Calculated properties

formula & symmetry & case & theory & remark & result \\
\hline
WPd3Cu2 & P4/mmm & (110) surface, 7.8 Å film & GGA-PBEsol & doubtful & density of states within about 0.2 eV of the Fermi level 0.755 states/eV per atom \\
uranium antimonide(1 1 0) slab & Pm$\bar{3}$m & d$_{slab}$ = 10.4 Å & PBEsol+SOC & - & density of states within about 0.2 eV of the Fermi level 2.674 states/eV per atom; largest spin moment on one atom 2.366 μB; largest orbital moment on one atom, in size 2.665 μB \\
NbW$_2$Mo$_8$(1 1 0) slab & C2/m & d$_{slab}$ = 8.3 Å & vdW-DF2 & - & density of states within about 0.2 eV of the Fermi level 0.940 states/eV per atom \\
SrHfPd2 & P4/mmm & (110) surface, 9.6 Å film & optB88-vdW & - & density of states within about 0.2 eV of the Fermi level 0.709 states/eV per atom \\
Co$_4$Cu(1 1 0) slab & I4/m & d$_{slab}$ = 11.7 Å & r²SCAN & - & density of states within about 0.2 eV of the Fermi level 0.779 states/eV per atom; spin polarisation near the Fermi level -64.19 %; largest spin moment on one atom 2.140 μB \\
PdSe2 & Pa-3 & (001) surface, 9.3 Å film & DFT-LDA & - & density of states within about 0.2 eV of the Fermi level 0.467 states/eV per atom \\
ordered LaGa$_{0.5}$Al$_{2.5}$(0 1 0) slab & Amm2 & d$_{slab}$ = 16.5 Å & N12 & doubtful & density of states within about 0.2 eV of the Fermi level 0.518 states/eV per atom \\
SrAl & - & film with its surfaces parallel to the (10$\bar{1}$0) planes, approximately 12 Å thick & HISS+SOC & - & density of states within about 0.2 eV of the Fermi level 0.635 states/eV per atom \\
Pd$_7$Au$_5$(1 0 0) slab & C2/m & d$_{slab}$ = 6.4 Å & r²SCAN & doubtful: the average over energy may be far from the value at the Fermi level itself, and can even change the other way & density of states within about 0.2 eV of the Fermi level 1.351 states/eV per atom \\
HfTa$_2$NbN$_4$(11$\bar{2}$0) slab & P3m1 & d$_{slab}$ = 4.5 Å & DFT-LDA & - & density of states within about 0.2 eV of the Fermi level 0.655 states/eV per atom \\
MgSc2Ni & P4/mmm & (110) surface, 4.5 Å film & r²SCAN+rVV10 & - & density of states within about 0.2 eV of the Fermi level 0.953 states/eV per atom \\
TaSn4S5Se5 & Cm & sheet, 1 layer & r²SCAN+D3(BJ) & - & density of states within about 0.2 eV of the Fermi level 0.109 states/eV per atom \\
Ag$_4$CuAl$_3$(1 1 0) slab & P2/m & d$_{slab}$ = 4.9 Å & DFT-LDA & - & density of states within about 0.2 eV of the Fermi level 0.336 states/eV per atom \\
BaPtGa$_3$ & - & film with its surfaces parallel to the (100) planes, t ≈ 11 Å, outermost Ga atoms replaced with Ge & HSE12s & - & density of states within about 0.2 eV of the Fermi level 0.460 states/eV per atom \\
In$_2$GeSTe$_2$(1 1 0) slab & I4mm & d$_{slab}$ = 5.9 Å & DFT-LDA & doubtful & density of states within about 0.2 eV of the Fermi level 0.381 states/eV per atom \\
LaYAgAl & P4mm & (110) surface, 7.6 Å film & r²SCAN & - & density of states within about 0.2 eV of the Fermi level 0.864 states/eV per atom \\
CaRuCoSi$_2$(1 0 0) slab & I$\bar{4}$m2 & d$_{slab}$ = 8.0 Å & HSE & - & density of states within about 0.2 eV of the Fermi level 0.350 states/eV per atom \\
Ag$_2$TcBr$_6$ & R$\bar{3}$ & 2D sheet, 1-layer slab & HSE & doubtful: the cells may be in different spin or electronic states, so their differences needn't come from the stated change & density of states within about 0.2 eV of the Fermi level 0.779 states/eV per atom \\
NbNi & P4/mmm & (110) surface, 7.6 Å film & DFT-LDA & - & density of states within about 0.2 eV of the Fermi level 1.383 states/eV per atom \\
Ca$_8$Ga$_2$Si(1 1 0) slab & C2/m & d$_{slab}$ = 9.9 Å & GGA-PBEsol & - & density of states within about 0.2 eV of the Fermi level 0.754 states/eV per atom \\
CaRu$_2$Ga$_3$(1 1 0) slab & Cmcm & d$_{slab}$ = 12.1 Å & r²SCAN+SOC & - & density of states within about 0.2 eV of the Fermi level 0.538 states/eV per atom \\
Sr$_2$CaAu(0 1 0) slab & Pnma & d$_{slab}$ = 15.5 Å & r²SCAN & - & density of states within about 0.2 eV of the Fermi level 0.900 states/eV per atom \\
Co$_3$Ni & I4/mmm & - & GGA-PBEsol & - & density of states within about 0.2 eV of the Fermi level 1.011 states/eV per atom; mean Fermi velocity 3.148 10⁵ m/s; spin polarisation near the Fermi level -69.90 %; shear modulus (Hill average) 121.1 GPa; Young's modulus (Hill average) 311.0 GPa; elastic constant C11 333.6 GPa \\
Ru4Ni3 & - & (100) film, about 8 Å thick ({221} on the underlying cubic axes) & optB86b-vdW & - & density of states within about 0.2 eV of the Fermi level 1.427 states/eV per atom \\